the aqueous cleavage of the Si-O bond of Si(OH)3-OSn(OH)3 (a cluster model of a silicate of Sn) by water, 3 further explicit waters, in pure water, associative path; PBE0-D3(BJ)/SMD//B3LYP-D4 (remark: this method missed its lab check; includes the metal's uptake of water; the metal may hold too few waters; forms with a further bridge, which can be much lower, were left out); relative Gibbs energy of intermediate 1 (adduct, 25 °C, separated reactants = 0): 32.1 kJ mol⁻¹; G_rel of the 2nd TS (H transfer, 25 °C, reference: reactants at infinite separation): 25.4 kJ mol⁻¹; G_rel of intermediate 2 (adduct, 25 °C, reference: reactants at infinite separation): 13.3 kJ mol⁻¹; Gibbs free energy of TS3 (Si-O bond cleavage) relative to the separated reactants at 25 °C: 22.5 kJ mol⁻¹
Si–C bond breaking by F⁻ in aqueous solution for SiF3–CH2Cl, a cluster model of an unexposed or plasma-treated low-k dielectric film, associative pathway, 3 additional explicit waters, etchant concentration 1 mol/L; DLPNO-CCSD(T)/CBS//B3LYP-D4 plus ωB97M-V/SMD solvation (remark: this method missed its lab check); relative Gibbs energy of intermediate 1 (adduct, 25 °C, separated reactants = 0): -24.9 kJ mol⁻¹; Gibbs free energy of TS2 (Si–O bond formation) relative to the separated reactants at 25 °C: -7.0 kJ mol⁻¹; G_rel of intermediate 2 (adduct, 25 °C, reference: reactants at infinite separation): -8.2 kJ mol⁻¹; Gibbs energy of the third transition state relative to the separated reactants (Si-C breaking and H transfer, 25 °C): 97.7 kJ mol⁻¹; Gibbs free energy of the product complex relative to the separated reactants at 25 °C: -130.9 kJ mol⁻¹
the aqueous cleavage of the Ge-O bond of Ge(OH)F2-OGe(OH)3 (a cluster model of GeO2) by HF2⁻, 3 further explicit waters, etchant at 1 mol/L, associative path; r²SCAN-D4/SMD//B3LYP-D4 (remark: this method missed its lab check); relative Gibbs energy of intermediate 1 (adduct, 25 °C, separated reactants = 0): -25.7 kJ mol⁻¹; relative Gibbs energy of TS2 (Ge-F formation and H transfer, 25 °C, separated reactants = 0): -16.9 kJ mol⁻¹; G_rel of intermediate 2 (adduct, 25 °C, reference: reactants at infinite separation): -49.4 kJ mol⁻¹; Gibbs free energy of TS3 (Ge-O bond cleavage) relative to the separated reactants at 25 °C: -27.7 kJ mol⁻¹; G_rel of the 3rd intermediate (adduct, T = 25 °C, zero at isolated reactants): -50.3 kJ mol⁻¹
HF-induced splitting of Ge(OH)-OGeOH (GeO model cluster) at its Ge–O bond with H3O⁺ as co-reactant under aqueous conditions, 3 extra explicit H2O, [preassociated etchant] = 1 M, associative mechanism; PBE0-D3(BJ)/SMD//B3LYP-D4 (remark: this method missed its lab check); relative Gibbs energy of intermediate 1 (adduct, 25 °C, separated reactants = 0): -26.6 kJ mol⁻¹; Gibbs energy of the second transition state relative to the separated reactants (Ge-F forms, Ge-O breaks and H transfer, 25 °C): 4.3 kJ/mol; G_rel of intermediate 2 (adduct, 25 °C, reference: reactants at infinite separation): -32.2 kJ mol⁻¹; G_rel of the 3rd intermediate (adduct, T = 25 °C, zero at isolated reactants): -45.2 kJ mol⁻¹; Gibbs energy of the fourth transition state relative to the separated reactants (Ge-O forms and Ge-O breaks, 25 °C): -22.6 kJ/mol; Gibbs free energy of the product complex relative to the separated reactants at 25 °C: -41.4 kJ mol⁻¹
Si-C scission of SiF3-CH2NH2 by HF2⁻ in water, modelling a low-k film before or after plasma exposure, associative pathway, 3 additional explicit waters, etchant concentration 1 mol/L; DLPNO-CCSD(T)/CBS//B3LYP-D4 plus ωB97M-V/SMD solvation (remark: this method missed its lab check); relative Gibbs energy of intermediate 1 (adduct, 25 °C, separated reactants = 0): -67.6 kJ mol⁻¹; Gibbs free energy of TS2 (Si–F bond formation) relative to the separated reactants at 25 °C: -37.8 kJ mol⁻¹; G_rel of intermediate 2 (adduct, 25 °C, reference: reactants at infinite separation): -77.7 kJ mol⁻¹; Gibbs energy of the third transition state relative to the separated reactants (Si-C breaks and 3 H transfers, 25 °C): 45.2 kJ/mol; Gibbs free energy of the product complex relative to the separated reactants at 25 °C: -177.0 kJ mol⁻¹
aqueous-phase rupture of the Si–H bond of SiF3-H by the OH⁻ anion, with the N(CH3)4⁺ cation, 3 extra explicit H2O, [preassociated etchant] = 1 M, associative mechanism; ωB97M-V/SMD//B3LYP-D4 (remark: this method missed its lab check); relative Gibbs energy of intermediate 1 (adduct, 25 °C, separated reactants = 0): -83.8 kJ mol⁻¹; G_rel of intermediate 2 (adduct, 25 °C, reference: reactants at infinite separation): -51.1 kJ mol⁻¹; Gibbs energy of the third transition state relative to the separated reactants (Si-H breaks and 3 H transfers, 25 °C): 17.2 kJ/mol; Gibbs free energy of the product complex relative to the separated reactants at 25 °C: -165.3 kJ mol⁻¹
H3PO4-induced splitting of the Si–N bond in a water-solvated silicon nitride cluster (SiF3-NH2), associative pathway, 3 additional explicit waters, etchant concentration 1 mol/L; LC-ωPBE-D3(BJ)/SMD//B3LYP-D4 (remark: this method missed its lab check); relative Gibbs energy of intermediate 1 (adduct, 25 °C, separated reactants = 0): 12.7 kJ mol⁻¹
the aqueous cleavage of the Si-H bond of Si(OSiH3)3-H (a cluster model of silicon's native oxide) by OH⁻, 3 further explicit waters, etchant at 1 mol/L, associative path; r²SCAN-D4/SMD//B3LYP-D4 (remark: this method missed its lab check); relative Gibbs energy of intermediate 1 (adduct, 25 °C, separated reactants = 0): 4.3 kJ mol⁻¹; ΔG(separated reactants → Int2) at 25 °C, with the bond cleaved and a new substituent on the central atom: 7.0 kJ mol⁻¹